Q: What does RPBE give for the Sc adatom on Al-terminated L12 Al3Sc(210) (lowest-energy termination, no surface reconstruction) (remark: not checked against measurements; uses lower magnetic states in which it wasn't relaxed; this ideal face wouldn't be stable in equilibrium)?
A: The effective formation energy E_f,eff at T = 300 °C, referenced to the stoichiometric bulk is -0.05 eV.

Task: estimate the r2SCAN meta-GGA result for a Zn atom (bonded to 5 O; 2.63 Å from the defect) at interstitial H (charge -1; as a hydroxyl; nearest metals Ga at 2.4 Å, Ga at 2.6 Å, Zn at 2.6 Å, In at 2.7 Å and In at 2.8 Å) in amorphous multicomponent oxide with In, Ga and Zn cations in a mole ratio of 5:1:3 (remark: not checked against measurements; a learned potential made the glass; it may ionize in a larger cell; metals trap two of the electrons, and in HSE06 such forms are almost never as stable as charge +1; includes a lasting rearrangement of the glass; without the cell's charged background, about 0.2 eV higher per unit of positive charge; with the core hole its sign may differ).
Answer: initial-state Zn 1s core-level shift (CLS) from the mean Zn binding energy in the defect-free film 0.21 eV and Zn 1s BE shift (initial state only, same atom, defective minus pristine) 0.59 eV

Q: What does HSE06 on r2SCAN geometries give for a Zn atom (neighbours O at 1.89, 1.94 and 1.98 Å; nearest metal Zn at 2.72 Å; 1.92 Å from the defect) with the most spin in its sphere at an O vacancy (charge +1; the missing O was bonded to 4 Zn; nearest metals Zn at 1.9 Å, Zn at 1.9 Å, Zn at 2.0 Å, Zn at 2.4 Å and Zn at 3.4 Å) in a-InZnO (In:Zn = 1:2) (remark: not checked against measurements; a learned potential made the glass; it may ionize in a larger cell; the isotropic part lacks core polarization; this form is never the stable one in HSE06)?
A: The ⁶⁷Zn isotropic hyperfine parameter A_iso is 127 MHz, the smallest-magnitude ⁶⁷Zn A-tensor principal component is 118 MHz, the intermediate-magnitude principal value of the ⁶⁷Zn hyperfine tensor is 122 MHz and the largest-magnitude principal component of the zinc-67 hyperfine interaction is 141 MHz.

Task: estimate the HSE06 on r2SCAN geometries result for crystalline germanium (Fd-3m) with 6.8×10²⁰ cm⁻³ of thallium impurities occupying 1.56% of the lattice sites (neutral dopants in a periodic supercell, undoped r2SCAN lattice parameters, without SOC, CBM taken at L) (remark: this method missed its lab check; the band edge that is followed isn't the host's outermost in this method).
Answer: calculated doping-induced band gap change between the host-like band edges -0.130 eV

Q: What does HISS give for O-vacancy defect near the interface of an amorphous HfO2 film on amorphous InGaZnO4 (4.1 Å from interface 2 in a-InGaZnO4, coordinated by 1 Ga and 3 In, EF at the a-InGaZnO4 VBM, chemical potential referenced to O2 molecules) (remark: one site in one model; not checked against measurements)?
A: The E_f (q = +1) is 0.93 eV and the E_f (q = 0) is 4.12 eV.

Task: estimate the transition-state theory on rev-vdW-DF2//r2SCAN+rVV10 result for the reaction HfCp(OMe)3 → Hf(C5H5)(OMe)2* + OMe* (HfCp(OMe)3 = (cyclopentadienyl)trimethoxohafnium) on clean (100)-oriented TiN surface (at a gas pressure of 10 Pa, in a 1.16 nm² simulation cell) (remark: this method missed its lab check on sticking probabilities; crowded by its periodic images).
Answer: Arrhenius Ea of the reaction from the adsorbed state at 250 °C 1.32 eV, log10 of the first-order rate constant for reaction of the adsorbed species, in s⁻¹, at 250 °C 0.6, base-10 logarithm of the reverse rate coefficient in s⁻¹ at 250 °C 5.9 and log10 of the gross forward rate per site in s⁻¹ at 250 °C, not corrected for the reverse reaction 0.6

Task: estimate the r2SCAN with HSE06 band edges result for an interstitial Pd atom in 3C-SiC (remark: a lower state may be missing; less sure for a partly filled d or f shell).
Answer: transition level ε(+/2+) measured from the VBM 0.45 eV, transition level ε(+/2+) measured down from the CBM 1.77 eV, transition level ε(0/+) measured from the VBM 1.13 eV and transition level ε(0/+) measured down from the CBM 1.09 eV

Task: estimate the PBEsol + Landauer transport result for Si at the Σ17 (410)[001] symmetric tilt grain boundary in fcc Cu (substituting for Cu, 3.79 solute atoms per nm²) (remark: the same calculation in r2SCAN missed its lab check on pure metals' clean boundaries; may not be converged).
Answer: change in specific resistance relative to the clean grain boundary 0.164 fΩ m², resistance-area product 0.292 fΩ m², mean electron reflectance 25.0 % and Landauer conductance per unit cross-sectional area 0.8543 ×10¹⁵ S/m²

Task: estimate the HSE06 hybrid DFT result for an interstitial F atom adjacent to substitutional P in diamond-cubic Ge (space group Fd-3m) (lowest formation energy configuration for each q).
Answer: P_min (q = 0), lowest principal value of the elastic dipole tensor Pij (P > 0 for expansion) 1.0 eV, middle principal value of the elastic dipole tensor Pij at q = 0 (positive = expands the crystal) 1.0 eV and largest eigenvalue of the defect force-dipole tensor at charge 0 (positive when the defect expands the lattice) 1.9 eV

Q: What does r2SCAN+rVV10 give for Si-doped Pbcn HfO2 (3.12 cat.% Si) (fully relaxed, single Hf31SiO64 SQS) (remark: not checked against measurements)?
A: The minimum pseudocubic lattice parameter is 4.883 Å, the pseudocubic lattice parameter bpc, with apc ≤ bpc ≤ cpc is 5.175 Å and the largest of the three pseudocubic cell lengths is 5.682 Å.

Task: estimate the optB88-vdW//rev-vdW-DF2 result for Cl loss from SiCl3N(C(CH3)(NCH3))(CH3)* to give SiCl2N(C(CH3)(NCH3))(CH3)* + Cl* on the Ni-terminated (100) facet of δ-Ni2Si (axis order b < a < c) (remark: the same calculation in rev-vdW-DF2 missed its lab check; a lower, chelated state may have been missed; DFT didn't follow the whole path).
Answer: activation barrier relative to the adsorbed reactant 0.38 eV

Task: estimate the r2SCAN+rVV10 result for BH3(ads) on surface-fluorinated α-phase Al2O3(0001) with 15.3 bridging F per 100 Å² (non-dissociative adsorption, θ = 0.73 nm⁻²) (remark: not checked against measurements).
Answer: E_ads (vs. ½ B2H6) 0.86 eV

Task: estimate the rev-vdW-DF2//r2SCAN+rVV10 result for the reaction ethanedithiol → C2H5S2* + H* (by S-H scission; ethanedithiol = 1,2-ethanedithiol) on bare Ru(0001) slab (1.01 nm² surface unit cell) (remark: not checked against measurements).
Answer: E(adsorbed products) − E(separated reactants), with the surface annealed -3.91 eV

Task: estimate the rev-vdW-DF2 result for MoCp(CO)2(NO) adsorbed on Mo(110) precovered with 9.1 NH per nm² (1.75 nm² surface supercell) (remark: this method missed its lab check on clean surfaces; an adsorbed state may be short-lived; it may split as it lands).
Answer: adsorption energy difference from the bare surface (positive if weaker) 0.96 eV

Task: estimate the PBEsol ΔSCF on r2SCAN geometries result for a Zn-on-Ga antisite defect adjacent to a Mg-on-Zn substitution in InGaZnO4 (space group P2/m) (Ga and Zn ordered in rows, charge -1, atom: Zn with 5 O at 1.98 to 2.34 Å, part of the defect) (remark: such values missed their lab check, which had only other elements).
Answer: Zn 2p BE shift vs. pristine crystal -0.51 eV

Task: estimate the r2SCAN meta-GGA result for substitutional Ru in Nb (space group Im-3m) (remark: not checked against measurements).
Answer: solution energy of Ru relative to bulk Ru -1.10 eV

Q: What does scalar-relativistic r2SCAN give for the In–Pb pair (neutral atoms, isolated) (lowest unrestricted SCF solution located)?
A: The expectation value of the S² operator with the atoms 0.9 Å apart is 0.75, the expectation value of the S² operator with the atoms 1 Å apart is 0.75, the expectation value of the S² operator with the atoms 1.1 Å apart is 0.76, the expectation value of the S² operator with the atoms 1.2 Å apart is 0.76, the expectation value of the S² operator with the atoms 1.3 Å apart is 0.76 and the expectation value of the S² operator with the atoms 1.4 Å apart is 0.76.

Q: What does harmonic transition-state theory on RPBE//rev-vdW-DF2 give for the reaction Ta(N(CH3)2)N* + H* → TaN* + HN(CH3)2* on N-terminated ε-TaN(10-11) (remark: the saddle is only one stage's, and another may be higher; a lower path, on which other bonds change too, may exist; DFT didn't follow the whole path)?
A: The log10 k_fwd (s⁻¹ per site, unit coverages) at 200 °C is -16.8, the log10 k_fwd (s⁻¹ per site, unit coverages) at 300 °C is -11.6, the log10 k_fwd (s⁻¹ per site, unit coverages) at 400 °C is -8.0 and the log10 of the site-normalized backward rate constant in s⁻¹ at unit coverages, 300 °C is -0.5.

Q: What does ωB97M-V//ωB97X-D3(BJ) give for electron ionization of gaseous TiCl with loss of a neutral chlorine atom to leave Ti⁺ + 2e⁻ (remark: not checked against measurements; unsure, as CCSD(T) disagrees)?
A: The 0 K thermochemical limit for the reaction is 10.93 eV.

Q: What does ωB97M-V/SMD//B3LYP-D4 give for the aqueous cleavage of the Hf-N bond of Hf(NH2)3-NHHf(NH2)3 (a cluster model of a nitrogen-rich nitride of Hf) by F⁻ (3 additional explicit H₂O, etchant at 1 mol L⁻¹, path starting with binding of the new group at the metal center) (remark: this method missed its lab check; the metal has fewer neighbors than in many solids, so may react far more easily than its film; the metal may hold too few waters; ωB97M-V's barriers on metals are below measured ones; forms with a further bridge, which can be much lower, were left out)?
A: The gas-phase electronic energy term in the Gibbs free energy barrier ΔG‡ at 25 °C is -0.7 kJ mol⁻¹, the ΔΔG‡_solv (continuum model, 25 °C) is 45.3 kJ mol⁻¹, the ZPE correction to the activation free energy at 25 °C is -7.4 kJ mol⁻¹, the thermal correction to ΔH‡ at 25 °C (ZPE not included) is 0.9 kJ mol⁻¹ and the −TΔS‡ at 25 °C is -3.0 kJ mol⁻¹.

Q: What does r2SCAN meta-GGA give for H at an interstitial site near the interface between HfO2/SiO2 and strained Si0.75Ge0.25(001) (in-plane lattice parameter of Si) (1.6 Å into the amorphous SiO2 from interface 1, the upper (001) face of Si0.75Ge0.25 against SiO2, bonded to 1 O at charge +1, bonded to 1 Si at charge -1) (remark: one site in one model; a lower state of another sort isn't counted; its depth differs with its charge; the same calculation in HSE06 missed its lab check)?
A: The Hubbard U of the defect level, U_eff, with q = 0 as the middle charge state is -2.36 eV.

Task: estimate the HSE06-D3(BJ)//r2SCAN+rVV10 result for the reaction Ni(CH3)* + F* + CH4(g) → Ni(CH3)2* + HF(g) at a top Ni atom (originally bonded to 5 F) on NiF2 (110) (surface unit cell of 1.20 nm²) (remark: not checked against measurements; includes a rearrangement of the surface).
Answer: reaction energy ΔE for taking up the ligand 2.95 eV

Q: What does HSE06 hybrid DFT give for W on B's site in free-standing monolayer h-BN (remark: such values missed their lab check)?
A: The transition level ε(+/2+) measured from the VBM is -1.20 eV, the vacuum-referenced (+2/+1) charge transition level is -7.77 eV, the transition level ε(0/+) measured from the VBM is 1.37 eV, the vacuum-referenced (+1/0) charge transition level is -5.20 eV, the transition level ε(-/0) measured from the VBM is 5.11 eV and the vacuum-referenced (0/-1) charge transition level is -1.46 eV.

Task: estimate the rev-vdW-DF2 result for a supported Mo5 cluster on low-cristobalite SiO2(101) covered with OSiMe3 at 2.4 groups/nm² and OH at 2.4 groups/nm² (lowest-energy structure found, unreacted with the surface) (remark: the same calculation in r2SCAN+rVV10 missed its lab check; may include a change of the surface itself; an atom lies within the surface; rests on an intact structure that is metastable against reacting with the surface).
Answer: E_form per atom (vs. bulk metal) 3.16 eV, Eb = (E_slab + n E_atom − E_cluster/slab)/n 3.60 eV and ΔE of fission into supported clusters of size 3 and 2 4.44 eV